Simulation summary

Task: estimate the DFT-r2SCAN result for Sn₂TaNbSe₄ in P-6m2, hexagonal.
Answer: resistivity–mean free path product along the worst axis 102 ×10⁻¹⁶ Ω m²